compound  space group  case  method  remark  highest Γ-point phonon frequency [cm⁻¹]
Sn2Cd3S3Se2  R3m  P = 2 GPa  PET-OMAD-S (machine-learned potential)  without LO-TO splitting  242
Ir3CoSb4Te4  R3  biaxial ε_∥ = +1.2%, (0001) plane  r2SCAN meta-GGA  without LO-TO splitting  228